Computed values

Sr5Tl3H [I4/mcm]
functional: r2SCAN
formation energy from the elements: -0.5 eV per atom

hexagonal CaLu3CuAu3Si4 [P63/mmc]
functional: r2SCAN
formation energy from the elements: -0.7 eV per atom